| formula | symmetry | case | functional | remark | result |
|---|---|---|---|---|---|
| Ga5AlAs2Sb4 | Pmm2 | Sn substituting for Sb (site 4 of 4), 1 in 8 | DFT-r2SCAN | doubtful | substitution energy E_sub 0.94 eV |
| FeTaSi | Pnma, No. 62 | (100) surface plane, thickness t = 12.2 Å | DFT-r2SCAN | doubtful | DOS within ~0.2 eV of EF 0.532 states/eV per atom; near-EF spin polarization -0.07 %; largest atomic spin magnetic moment 2.693 μ_B |
| Hf4GePN2 | P-6m2, No. 187 | (11-20) surface plane, thickness t = 8.2 Å | r2SCAN+SOC | doubtful: it includes the strain energy of another functional's geometry | surface energy γ 1.87 J/m2 |
| Au5Sn4 | I4/m | (101) surface, 11.3 Å film | BEEF-vdW | doubtful | DOS within ~0.2 eV of EF 0.348 states/eV per atom |
| Sn2Pb5Se6Te | P1, No. 1 | point defect V_Se^{0} (site 6 of 6), supercell size: 28 atoms, reference: pure elements | DFT-PBEsol | - | defect formation energy 2.20 eV |
| SrPdAuAsBi | P4/nmm, No. 129 | - | rVV10 | - | DOS within ~0.4 eV of EF 0.434 states/eV per atom |
| Sn4Co3 | R-3m, No. 166 | (10-11) surface plane, thickness t = 10.3 Å | optPBE-vdW | - | workfunction 4.47 eV |
| WNb2Se2Te4 | P3m1, No. 156 | point defect V_Nb^{0} (site 2 of 2), supercell size: 36 atoms, reference: pure elements | r2SCAN+rVV10 | - | defect formation energy 2.45 eV |
| TbB6 | Pm-3m, No. 221 | (111) surface plane, thickness t = 7.1 Å | PBEsol+SOC | - | surface energy γ 1.80 J/m2 |
| GaIn4PAs4 | Cm, No. 8 | (010) surface plane, thickness t = 4.2 Å | HISS | - | calculated smallest valence-to-conduction band gap at the same k-point 2.553 eV |
| Ag2B2SSe3 | C2, No. 5 | point defect Te_Se (site 1 of 2), 1/12 substitution | GLLB-SC | - | calculated largest spacing between adjacent energy levels near the Fermi level 2.570 eV; calculated E_gap (HOMO-LUMO) 2.570 eV |
| AgPt2 | I4_1/amd, No. 141 | - | DFT-PBEsol | - | lattice parameter a 5.207 Å; unit cell dimension c 7.388 Å; D_calc 16.52 g/cm³; average nearest-neighbor distance 2.753 Å; mean interatomic distance between silver and its 16 nearest neighbouring atoms 3.090 Å |
| Sc5In2Al | I4/mmm | (100) surface, 11.1 Å film | DFT-HSE06 | doubtful: it includes the strain energy of another functional's geometry | surface energy γ 1.18 J/m2 |
| Pt4HfS2Se8 | P-3m1, No. 164 | point defect P_Se (site 1 of 4), 3.12% P doping | rVV10 | - | DOS within ~0.4 eV of EF 0.221 states/eV per atom |
| Al3Pt2Rh | - | slab cut parallel to the (110) plane, around 8 Å in thickness | vdW-DF3-opt2 | - | DOS within ~0.2 eV of EF 0.361 states/eV per atom |
| SnGe | P2_1, No. 4 | point defect V_Ge^{0} (site 1 of 3), Sn-rich case, periodic cell with 24 atoms | PBEsol+SOC | doubtful: it includes the strain energy of another functional's geometry | defect formation energy 1.38 eV |